First-principles data

Calculations on Cd3SeTe2 (#156) with DFT (PBEsol) yield a lattice parameter a of 4.496 Å, a unit-cell parameter c of 22.05 Å, a mass per unit volume of 5.776 g cm⁻³ and an average nearest-neighbor distance ⟨d_NN⟩ of 2.732 Å.
Calculations on Ga2Al2SbAs3 (Fmm2) (at 3 GPa) with GFN1-xTB (tight binding) yield a V/N of 22.8 Å3/atom.
Calculations on AuAlO2 (#123) with r2SCAN meta-GGA yield a mean magnitude of the group velocity on the Fermi surface of 2.194 10⁵ m/s.
With DFT (PBE), we obtain for RuNbO4 (#65) a density of states within about 0.2 eV of the Fermi energy of 0.554 states/eV per atom, a spin polarization near E_F of -46.47 % and a largest on-site spin moment of 0.646 μ_B.